Simulation summary

r2SCAN+rVV10 gives a (100) slab of Ca2O(O2) (space group P2/c, #13) a γ_surf of 0.64 J/m^2.